{"formula": "As3Ga5Te3", "sg": "Pmm2", "xc": "Boltzmann equation in r²SCAN+rVV10", "remark": "without scattering by electrons", "ratio of maximum to minimum directional lattice thermal conductivity at 300 K from the Boltzmann transport equation with the r2SCAN functional": 2.33, "lattice thermal conductivity along the least conductive direction at 300 K (BTE, r2SCAN) [W/mK]": 4.52, "κl,avg (300 K, phonon BTE, r2SCAN) [W/mK]": 6.71}
{"formula": "Mg2Te3Zn", "sg": "Cc", "xc": "Boltzmann equation in r²SCAN+rVV10", "ratio of maximum to minimum directional lattice thermal conductivity at 300 K from the Boltzmann transport equation with the r2SCAN functional": 1.13, "lattice thermal conductivity along the least conductive direction at 300 K (BTE, r2SCAN) [W/mK]": 9.45, "average relative linewidth ⟨Γ/ω⟩ at 300 K from the r2SCAN phonon Boltzmann equation [%]": 0.95, "mean phonon thermal conductivity κph at 300 K calculated using r2SCAN with van der Waals corrections [W/mK]": 9.98}
{"formula": "Ce5Hf2O12", "sg": "C2/m", "xc": "Boltzmann equation in r²SCAN", "remark": "without scattering by electrons or spins", "ratio of maximum to minimum directional lattice thermal conductivity at 300 K from the Boltzmann transport equation with the r2SCAN functional": 1.39, "lattice thermal conductivity along the least conductive direction at 300 K (BTE, r2SCAN) [W/mK]": 4.13, "average lattice thermal conductivity at 300 K (r2SCAN) [W/mK]": 4.69}
{"formula": "AlCuTe2", "sg": "I-42d", "xc": "Boltzmann equation in r²SCAN", "ratio of maximum to minimum directional lattice thermal conductivity at 300 K from the Boltzmann transport equation with the r2SCAN functional": 1.01, "lattice thermal conductivity along the least conductive direction at 300 K (BTE, r2SCAN) [W/mK]": 9.76, "r2SCAN average phonon linewidth-to-frequency ratio at 300 K [%]": 1.1, "κl,avg (300 K, phonon BTE, r2SCAN) [W/mK]": 9.85, "observed": "thermal conductivity 0.0325 W/(cm K) (chalcopyrite)"}